Computed values

crystal  case  functional  remark  result
amorphous In-Zn mixed oxide with a molar In-to-Zn ratio of 1:3  O atom (bonded to 4 Zn at 1.99 to 2.13 Å), non-defective cell, melt-quench realization 1  r2SCAN with semicore states  such values missed their lab check; a learned potential made the glass; the sign means little, as η is near 1  nuclear quadrupole coupling constant C_Q of ¹⁷O 2.69 MHz
clean Mo(110) single-crystal surface  ordered monolayer of the carboxylic acid C13H23F3O2 (R-COOH → RCOO* + ½ H2, R = 12,12,12-trifluorododecyl), Γ = 4.77 molecules nm⁻², 1/cell  r2SCAN+rVV10 on rev-vdW-DF2 geometries  this kind of calculation missed its lab check; such changes were mostly too negative; a carboxylate has bent over, and binds through its carbon too  work function shift ΔΦ on coating 0.51 eV
pristine (0001) facet of β-phase Si₃N₄  O atom (in O2; bonded to O, and to N of the surface) of reacted O3 (split into O (on Si) and O2 (on N and Si)), surface coverage 0.67 nm⁻²  PBEsol ΔSCF on r2SCAN+rVV10 geometries  not checked against measurements; the surface is metastable, as it has a lower form; other products may be lower; less sure, as electrons probably drifted into a level that the hole pulls down  chemical shift ΔE_b of the oxygen 1s binding energy relative to oxygen bonded to oxygen in O₃ vapour -3.05 eV
amorphous InGaZnO4 with 6.9 OH per nm²  surface O atom (bonded to Ga, and to Hf of the adsorbate; 0.4 Å below the adsorbate-free surface's top heavy atom) beside the adsorbed product of the step O-H* + HfCl4 → O-HfCl3* + HCl, coverage 0.86 per nm²  r2SCAN on r2SCAN+rVV10 geometries  one small patch, and a learned potential made the glass; the surface is metastable, as it has a lower form; the product may have lower forms  ground-state QTAIM charge of O -1.19 e; O Bader charge (core-hole state, incl. hole charge) -0.71 e